Compound & Symmetry & System & Functional & Remark & Bulk modulus [GPa] \\
\hline
SnPt2Se6 & C2/m & - & PET-MAD-S 1.6+D3(BJ) (machine-learned potential) & - & 39 \\
La3In3ZrTe8 & No. 166 & lattice parameters set to Y3In3ZrTe8 values & PET-OMAD-S (machine-learned potential) & - & 30 \\
AuPb & No. 194 & - & optB88-vdW & - & 56 \\
BaZnPb2 & No. 139 & - & PBEsol & - & 39 \\
ZrTiMn2Co2 & C2221 & - & MACE-MPA-0 (machine-learned potential) & - & 126 \\
MoO2 & Pa-3 & on the lattice of RuO2 & r2SCAN & - & 415 \\
CdInSbSe & R3m & - & WC & - & 47 \\
Ni3Pd & No. 44 & - & MACE-MPA-0 (machine-learned potential) & - & 190 \\
Ti4NbN4 & I4/m & - & HSE06 & - & 279 \\
NiAu5 & No. 10 & - & EAM (force field) & - & 167 \\
MnAg2 & No. 12 & - & SevenNet-0 (machine-learned potential) & - & 94 \\
RuAu7 & No. 139 & - & SevenNet-0 (machine-learned potential) & doubtful & 132 \\
Ag2HgSnS2Se2 & No. 5 & - & PET-OMat-S (machine-learned potential) & - & 45 \\
MnFe3Ni12 & P4/mmm & on the lattice of MnPd3Ni12 & PET-OMat-S (machine-learned potential) & - & 139 \\
TlLuTe2 & No. 194 & - & PBEsol & - & 37 \\
AsI2 & No. 2 & - & PET-OMAD-S+D3(BJ) (machine-learned potential) & - & 19 \\